DFT results

gas-phase dissociation MeCH=NH → CH3CNH + H, parent molecule: ethanimine
functional: B2GP-PLYP-D3(BJ)//ωB97X-D3(BJ)
remark: not checked against measurements
bond dissociation energy at 0 K: 3.95 eV

the gas-phase dissociation ZnH(OSiMe3) → Zn(OSiMe3) + H
functional: PBE0-D3(BJ)//ωB97X-D3(BJ)
remark: not checked against measurements
bond dissociation energy at 0 K: 3.36 eV

fragmentation of WI into tungsten and iodine atoms in the vapor phase
functional: r2SCAN-D4//ωB97X-D3(BJ)
remark: not checked against measurements; includes a large, rough spin-orbit shift; a ground state's spin is unsure
bond dissociation energy at 0 K: 2.91 eV

gas-phase dissociation MoMeCl3 → MoCl3 + CH3
functional: r2SCAN-D4//ωB97X-D3(BJ)
remark: not checked against measurements
bond dissociation energy at 0 K: 2.30 eV

the gas-phase dissociation ScHEt2 → ScHEt + C2H5
functional: r2SCAN-D4//ωB97X-D3(BJ)
remark: not checked against measurements
bond dissociation energy at 0 K: 2.69 eV

gas-phase dissociation AsMe → As + CH3
functional: ωB97M-V//ωB97X-D3(BJ)
remark: not checked against measurements
bond dissociation energy at 0 K: 2.40 eV

the gas-phase dissociation GeF(OH)2 → GeF(OH) + OH
functional: r2SCAN-D4//ωB97X-D3(BJ)
remark: not checked against measurements
bond dissociation energy at 0 K: 2.10 eV

vapor-phase Ta(NH$_2$) splitting into one tantalum atom and NH$_2$
functional: PBE0-D3(BJ)//ωB97X-D3(BJ)
remark: not checked against measurements; an atom's spin-orbit lowering may be too small
bond dissociation energy at 0 K: 3.98 eV

gas-phase CF$_3$OCH$_3$ fragmenting into CH$_3$OCF$_2$ and atomic fluorine, parent molecule: methyl trifluoromethyl ether
functional: CCSD(T)//ωB97X-D3(BJ)
remark: not checked against measurements
bond dissociation energy at 0 K: 5.47 eV

bond scission in a free SiCl$_2$(OH) molecule to form SiCl$_2$ and OH
functional: PBE0-D3(BJ)//ωB97X-D3(BJ)
remark: not checked against measurements
bond dissociation energy at 0 K: 3.59 eV

gas-phase TiClBr$_2$ fragmenting into TiClBr and atomic bromine
functional: ωB97M-V//ωB97X-D3(BJ)
remark: not checked against measurements
bond dissociation energy at 0 K: 3.59 eV

gas-phase ZrF(OH) fragmenting into Zr(OH) and atomic fluorine
functional: B2GP-PLYP-D3(BJ)//ωB97X-D3(BJ)
remark: not checked against measurements; a ground state's spin is unsure; spin-contaminated
bond dissociation energy at 0 K: 6.68 eV

gas-phase dissociation InEt(hmds) → In(hmds) + C2H5, hmds: bis(trimethylsilyl)amido
functional: PBE0-D3(BJ)//ωB97X-D3(BJ)
remark: not checked against measurements
bond dissociation energy at 0 K: 0.53 eV

the gas-phase dissociation MoCp2F → MoCp2 + F
functional: r2SCAN-D4//ωB97X-D3(BJ)
remark: not checked against measurements
bond dissociation energy at 0 K: 4.62 eV

the gas-phase dissociation CuCl(OH) → Cu(OH) + Cl
functional: CCSD(T)//ωB97X-D3(BJ)
remark: not checked against measurements
bond dissociation energy at 0 K: 2.98 eV

gas-phase dissociation B(vinyl)2 → B(vinyl) + C2H3
functional: PBE0-D3(BJ)//ωB97X-D3(BJ)
remark: not checked against measurements
bond dissociation energy at 0 K: 4.42 eV